Simulation summary

1. gallium nitride (GaN), Zn_Ga–Zn_Ga pair, charge 0, spin 1, about Cs symmetry, nucleus: N with 3 Ga at 1.92 to 1.94 Å and 1 Zn at 2.02 Å, 3.21 Å from the atom with the most spin, mean of 2 alike: r2SCAN on HSE06 geometries (remark: probably depends on the cell's size) net spin on the atom (in its Voronoi cell) 0.140 electrons
2. rutile O2Ti, Ir_Ti defect, charge +2, spin 3/2, about D2h symmetry, nucleus: Ir with 6 O at 1.89 to 1.94 Å, part of the defect and with the most spin: PBEsol on HSE06 geometries net spin on the atom (in its Voronoi cell) 1.351 electrons
3. HfZrO4 (Pc), La on Zr's site next to W on Hf's site, polar orthorhombic phase, Hf and Zr in alternate (001) planes, charge -2, spin 3/2, about C1 symmetry, nucleus: La with 8 O at 2.21 to 2.83 Å, part of the defect, 3.65 Å from the atom with the most spin: r2SCAN on HSE06 geometries net spin on the atom (in its Voronoi cell) 0.015 electrons
4. monoclinic ZrO2 (P21/c), Mn on Zr's site, charge -1, spin 2, about C1 symmetry, nucleus: Mn with 6 O at 1.89 to 2.28 Å, part of the defect and with the most spin: DD-PBE0 on HSE06 geometries net spin on the atom (in its Voronoi cell) 3.824 electrons
5. indium phosphide (InP), C_P–C_P pair, charge +1, spin 1/2, about Cs symmetry, nucleus: P with 4 In at 2.54 to 2.61 Å, 4.88 Å from the atom with the most spin, mean of 2 alike: r2SCAN on HSE06 geometries (remark: this charge is never the stable one) net spin on the atom (in its Voronoi cell) 0.033 electrons
6. hafnon (HfO4Si), Ti_Hf defect, charge -1, spin 1/2, about D2d symmetry, nucleus: Ti with 8 O at 2.12 to 2.27 Å, part of the defect and with the most spin: HSE06 net spin on the atom (in its Voronoi cell) 0.924 electrons, net s spin on the atom (in its PAW sphere) 0.005 electrons, net p spin on the atom (in its PAW sphere) 0.005 electrons, net d spin on the atom (in its PAW sphere) 0.897 electrons
7. 4H-SiC (P63mc), As on Si's site next to Mg on Si's site, 4H polytype, charge 0, spin 1/2, on the quasi-cubic site of Si and the quasi-cubic site of Si, about C1 symmetry, nucleus: C with 4 Si at 1.88 to 1.90 Å, 2.87 Å from the atom with the most spin, the higher in isotropic coupling's size of 2 such: r2SCAN on HSE06 geometries net spin on the atom (in its Voronoi cell) 0.060 electrons
8. m-HfO2, Zr_Hf–Sr_Hf pair, charge -1, spin 1/2, about C1 symmetry, nucleus: Hf with 7 O at 2.04 to 2.21 Å, 3.09 Å from the atom with the most spin: PBEsol on HSE06 geometries net spin on the atom (in its Voronoi cell) -0.003 electrons
9. diamond cubic Si (Fd-3m), Ge on Si's site next to Se on Si's site, charge +1, spin 1/2, about C3v symmetry, nucleus: Ge with 3 Si at 2.37 to 2.38 Å and 1 Se at 2.66 Å, part of the defect and with the most spin: r2SCAN on HSE06 geometries (remark: probably depends on the cell's size) net spin on the atom (in its Voronoi cell) 0.138 electrons
10. cubic diamond (C), C_i–Ge_C pair, charge +1, spin 1/2, about C1 symmetry, nucleus: C with 3 C at 1.30 to 1.39 Å, part of the defect, 1.3 Å from the atom with the most spin: r2SCAN on HSE06 geometries net spin on the atom (in its Voronoi cell) 0.203 electrons
11. tetragonal rutile O2Sn, Mn_Sn defect, charge +1, spin 2, about C2v symmetry, nucleus: Sn with 6 O at 2.05 to 2.11 Å, 3.59 Å from the atom with the most spin, mean of 2 alike: r2SCAN on HSE06 geometries net spin on the atom (in its Voronoi cell) 0.002 electrons
12. aluminum nitride (AlN), V_N–Y_Al pair, charge -1, spin 1, about Cs symmetry, nucleus: Y with 4 N at 2.20 to 2.89 Å, part of the defect and with the most spin: DD-PBE0 on HSE06 geometries (remark: the ground state is unsure) net spin on the atom (in its Voronoi cell) 0.489 electrons
13. zinc-blende GeSi (F-43m, no. 216), Se_Si defect, an ordered alloy, charge +1, spin 1/2, about Td symmetry, nucleus: Ge with 3 Si at 2.38 to 2.39 Å and 1 Se at 2.60 Å, with the most spin, mean of 4 alike: PBEsol on HSE06 geometries net spin on the atom (in its Voronoi cell) 0.106 electrons
14. α-quartz O2Si (P3221, no. 154), Li_i–Al_Si pair, charge -1, spin 1/2, about C1 symmetry, nucleus: Si with 4 O at 1.65 to 1.73 Å, with the most spin: HSE06 (remark: this charge is never the stable one) net spin on the atom (in its Voronoi cell) 0.316 electrons, net s spin on the atom (in its PAW sphere) 0.041 electrons, net p spin on the atom (in its PAW sphere) 0.059 electrons, net d spin on the atom (in its PAW sphere) 0.027 electrons
15. hexagonal La2O3, Ge_La–F_O pair, charge -1, spin 1/2, on the O site with 4 La at a mean 2.39 Å, about C1 symmetry, nucleus: Ge with 2 O at 1.93 to 1.99 Å and 1 La at 3.24 Å, part of the defect and with the most spin: HSE06 (remark: this charge is never the stable one) net spin on the atom (in its Voronoi cell) 0.497 electrons, net s spin on the atom (in its PAW sphere) -0.002 electrons, net p spin on the atom (in its PAW sphere) 0.232 electrons, net d spin on the atom (in its PAW sphere) 0.003 electrons
16. cubic O3Y2 (Ia-3, no. 206), Hf_Y–Ge_Y pair, charge -1, spin 1/2, on the Y site with 6 O at a mean 2.28 Å and the Y site with 6 O at a mean 2.28 Å, about C1 symmetry, nucleus: Y with 6 O at 2.20 to 2.35 Å, 3.42 Å from the atom with the most spin: HSE06 net spin on the atom (in its Voronoi cell) 0.055 electrons, net s spin on the atom (in its PAW sphere) 0.002 electrons, net p spin on the atom (in its PAW sphere) 0.011 electrons, net d spin on the atom (in its PAW sphere) 0.027 electrons, net f spin on the atom (in its PAW sphere) 0.002 electrons
17. α-Al2O3 (R-3c, no. 167), Zr_Al–Zn_Al pair, charge -1, spin 1/2, about C1 symmetry, nucleus: Zr with 6 O at 1.96 to 2.23 Å, part of the defect and with the most spin: PBEsol on HSE06 geometries net spin on the atom (in its Voronoi cell) 0.659 electrons
18. gallium arsenide (GaAs), V_Ga–B_Ga pair, charge -2, spin 1/2, about Cs symmetry, nucleus: Ga with 4 As at 2.45 to 2.49 Å, 5.76 Å from the atom with the most spin: DD-PBE0 on HSE06 geometries net spin on the atom (in its Voronoi cell) 0.017 electrons
19. diamond-cubic Ge (Fd-3m), Bi on Ge's site next to P on Ge's site, at the measured lattice, charge +1, spin 1/2, about Cs symmetry, nucleus: Ge with 4 Ge at 2.44 to 2.45 Å, 10.46 Å from the atom with the most spin, mean of 2 alike: PBEsol on HSE06 geometries (remark: this charge is never the stable one) net spin on the atom (in its Voronoi cell) 0.011 electrons
20. magnesium oxide (MgO), Os_Mg defect, charge +2, spin 1, about D4h symmetry, nucleus: Os with 6 O at 1.98 to 2.05 Å, part of the defect and with the most spin: DD-PBE0 on HSE06 geometries net spin on the atom (in its Voronoi cell) 1.515 electrons
21. beta-N4Si3, Si_N–C_N pair, charge -1, spin 1/2, on the N site with 3 Si at a mean 1.73 Å and the N site with 3 Si at a mean 1.73 Å, about C1 symmetry, nucleus: Si with 4 N at 1.69 to 1.74 Å, 3.05 Å from the atom with the most spin: DD-PBE0 on HSE06 geometries (remark: this charge is never the stable one) net spin on the atom (in its Voronoi cell) 0.011 electrons
22. beta-Ga2O3 (C2/m, no. 12), Ti_Ga–F_O pair, charge +1, spin 1/2, on the O site with 3 Ga at a mean 1.91 Å and the Ga site with 6 O at a mean 2.00 Å, about C1 symmetry, nucleus: F with 1 Ga at 1.93 Å and 1 Ti at 2.14 Å, part of the defect, 2.14 Å from the atom with the most spin: HSE06 net spin on the atom (in its Voronoi cell) 0.019 electrons, net p spin on the atom (in its PAW sphere) 0.001 electrons
23. gallium phosphide (GaP), Sn_P defect, charge 0, spin 1/2, about C1 symmetry, nucleus: P with 4 Ga at 2.34 to 2.37 Å, 3.91 Å from the atom with the most spin: PBEsol on HSE06 geometries net spin on the atom (in its Voronoi cell) 0.055 electrons